Computed values

AM05 predicts that Ag<sub>4</sub>PdSn (C2) has a density of states within about 0.4 eV of the Fermi level of 0.290 states/eV per atom.
PBEsol+U predicts that a thin film exposing the (11-20) face of La<sub>2</sub>PdCuO<sub>6</sub> (about 8 Å thick) has a net magnetic moment of 0.1 μB/atom.
DD-RSH-CAM predicts that the neutral Hf<sub>Zr</sub> defect in Hf<sub>2</sub>ZrSiC<sub>4</sub> (P3m1) (32-atom cell) has a calculated widest gap near the Fermi level of 1.758 eV and a calculated gap between filled and empty levels of 1.758 eV.
r2SCAN gives TiIrP (Pnma) a density of states within about 0.4 eV of the Fermi level of 0.339 states/eV per atom.
HSE06 predicts that YCu<sub>2</sub>Ga<sub>2</sub> (P4/nmm) has a density of states within about 0.4 eV of the Fermi level of 0.384 states/eV per atom.
HISS predicts that the neutral Ca<sub>Mg</sub> defect in isokite (CaMgPO<sub>4</sub>F) (32-atom cell) has a calculated widest gap near the Fermi level of 8.891 eV and a calculated gap between filled and empty levels of 8.891 eV.
r2SCAN predicts that Hf<sub>2</sub>Zr<sub>2</sub>Pt<sub>3</sub>Au (I4mm) has a bulk modulus of 135 GPa.
HSE06 gives the Sb<sub>As</sub> defect in Ge<sub>2</sub>As<sub>2</sub>Te<sub>5</sub> (P-3m1) (1 in 8) a calculated widest gap near the Fermi level of 0.515 eV and a calculated gap between filled and empty levels of 0.515 eV.
When TiO2 (phase not stated) is measured, the band gap is 3.0 eV (bulk). HSE06 predicts that ramsdellite TiO<sub>2</sub> (Pnma) has a calculated band gap of 4.1 eV.
PBEsol predicts that ordered Zr<sub>0.5</sub>Ti<sub>1.5</sub>Ge (I4mm) has a formation energy of -0.7 eV/atom.
HSE06 gives the (001) surface plane of BaCaSb (P4/nmm) (17.6 Å film) a calculated band gap of 0.0 eV.
SOGGA11 gives the neutral As<sub>i</sub> defect in K<sub>3</sub>NaCu<sub>2</sub>As<sub>2</sub> (Pm) (32-atom cell) (remark: doubtful) a net spin moment of the cell of 0.498 μB and a largest spin moment on one atom of 0.064 μB.